Within HSE06+D3, C2H8ClNOGe [P-1, #2] (under 4.5 GPa) is found to have a theoretical band gap of 5.44 eV.
Within DFT (r2SCAN), Ba2Pd4As3Sb [P-4m2, #115] is found to have a theoretical band gap of 0.00 eV.
Se [C2221] (-3% uniaxial strain along [010]) was studied in TASK, where its theoretical band gap equals 1.51 eV. As measured, unstrained Se (hexagonal, P3121) has a band gap of 1.74 eV (300 K).
Within hybrid DFT (HSE06), MgIn2SiO6 [R-3, #148] (same cell size and shape as MgY2SiO6) is found to have a theoretical band gap of 3.66 eV.
zinc selenide (ZnSe) [P4_2/mnm, #136] was studied in hybrid DFT (HSE06), where its theoretical band gap equals 2.47 eV. In experiments on ZnSe (zincblende, F-43m), the band gap is 2.67 eV.
Within HSE12s, ordered Sr0.25Ca1.75Ni [P1, #1] ((100) in-plane biaxial strain of +1.5%) is found to have a theoretical band gap of 0.00 eV.
Within DFT-PBEsol, LiCdInTe2Se [Cm, #8] is found to have a theoretical band gap of 1.09 eV.
Within DD-r2SCANH, PbMgSe2 [Pmc2_1, #26] is found to have a theoretical band gap of 2.71 eV.
Within hybrid DFT (HSE06), Ca4N2HBr [R-3m, #166] is found to have a theoretical band gap of 3.24 eV.
bismuth oxysulfide (Bi2O2S) [Pnnm, #58] ((100) in-plane biaxial strain of +1%) was studied in r2SCANh, where its theoretical band gap equals 1.78 eV.
NbMoTi6 [P4/mmm, #123] was studied in OFR2, where its theoretical band gap equals 0.00 eV.
V3Fe2Pt [P3m1] (on the lattice of Mn3Fe2Pt) was studied in hybrid DFT (HSE06), where its theoretical band gap equals 0.00 eV.
Within r2SCAN+D3(BJ), Al2NP [Pmma, #51] is found to have a theoretical band gap of 0.70 eV.
Ta8SeS3 [I4mm] (at 3 GPa) was studied in DFT (LDA), where its theoretical band gap equals 0.00 eV.
Within HSE03, Sr2PtAuZn12 [I4/mmm, #139] is found to have a theoretical band gap of 0.00 eV.
ditantalum nitride (Ta2N) [P-31m, #162] was studied in r2SCAN+SOC, where its theoretical band gap equals 0.00 eV. In experiments on Ta2N (phase not stated), the band gap is 0 eV (metallic, no gap).